Calculated properties

ordered Ti2Mo0.5W0.5Al3 in C2/m, no. 12 by r2SCAN+D3(BJ)-ATM -> formation energy per atom -0.36 eV/atom
Nb4Rh4Sn3Sb in P-43m, no. 215 by r2SCAN+rVV10 -> formation energy per atom -0.55 eV/atom
In2GaAs3 in P3m1, no. 156 by r²SCAN -> formation energy per atom -0.38 eV/atom
MgTiZnGa in Pmmm, no. 47 by rVV10 -> formation energy per atom -0.24 eV/atom
SrNbO3 in I4/mcm, no. 140 by OFR2 -> formation energy per atom -2.97 eV/atom
TaW4 in I4/mmm by r2SCAN+SOC -> formation energy per atom -0.08 eV/atom
ordered Sn0.25Ge0.75C2 in P3m1, no. 156 by DFT-LDA (remark: doubtful: it includes the strain energy of another functional's geometry) -> formation energy per atom 1.02 eV/atom
BaSe3 in Cmcm, no. 63 by r²SCAN -> formation energy per atom -1.18 eV/atom
Rb3AuBr2 in Immm, no. 71 by SG4 -> formation energy per atom -1.15 eV/atom
LuHfSbO6 in P312, no. 149 by r2SCAN+D3(BJ) -> formation energy per atom -2.96 eV/atom
In2HfBr2I4 in C2/m, no. 12 by r²SCAN -> formation energy per atom -1.12 eV/atom
ordered Be2ZnS1.5Se1.5 in P3m1, no. 156 by r2SCAN+SOC -> formation energy per atom -0.97 eV/atom
Y2Zr4Pt5Rh in I4/mmm, no. 139 by PET-MAD-S 1.6 (machine-learned potential) -> formation energy per atom -1.09 eV/atom
LiMoOsAl in F-43m, no. 216 by r²SCAN -> formation energy per atom -0.34 eV/atom
HfGe2 in Fddd, no. 70 by r²SCAN -> formation energy per atom -0.43 eV/atom
Ti2CuAl8 in P4/mmm, no. 123 by SevenNet-0 (machine-learned potential) -> formation energy per atom -0.38 eV/atom
Nb2W2C3 in R3m, no. 160 by PET-OMAD-S (machine-learned potential) -> formation energy per atom -0.31 eV/atom
BiAlF6 in R-3, no. 148 by DFT-LDA (remark: doubtful: it includes the strain energy of another functional's geometry) -> formation energy per atom -3.18 eV/atom
ordered Ga0.2Al0.8As0.6Sb0.4 in R3m, no. 160 by PET-OMat-S (machine-learned potential) -> formation energy per atom -0.30 eV/atom
Mg3Rh2PtIn3 in P-62m, no. 189 by r²SCAN -> formation energy per atom -0.52 eV/atom
MgLiVO4 in Cmcm, no. 63 by RPA@r2SCAN -> formation energy per atom -2.65 eV/atom
Rb2KPdCl4F2 in C2/m, no. 12 by GGA-PBEsol -> formation energy per atom -1.68 eV/atom
CdHgZn3S3Te2 in Cm by r2SCAN+SOC (remark: doubtful: it includes the strain energy of another functional's geometry) -> formation energy per atom -0.64 eV/atom
Ta2NbIr in P42/mmc by MS-PBEl (remark: doubtful: it includes the strain energy of another functional's geometry) -> formation energy per atom -0.49 eV/atom
ordered In0.4Ga0.2Al0.4Sb in I-4m2, no. 119 by GGA-PBEsol -> formation energy per atom -0.09 eV/atom
HfNbCu2Si4 in P4mm by HSE -> formation energy per atom -0.49 eV/atom
Ti2ZnSn in P4/mmm, no. 123 by GGA-PBEsol -> formation energy per atom -0.22 eV/atom
AgInSeTe in R3m, no. 160 by GGA-PBEsol -> formation energy per atom -0.24 eV/atom
Cs2OsZnC6N6 in Fm-3m, no. 225 by MS2 -> formation energy per atom -0.13 eV/atom
ZrC2 in P6/mmm by RPA@r2SCAN -> formation energy per atom 0.68 eV/atom
YZrIr2Al in I-4m2, no. 119 by GGA-PBEsol -> formation energy per atom -0.80 eV/atom
In3BO3 in P6_3/m, no. 176 by r²SCAN -> formation energy per atom -1.48 eV/atom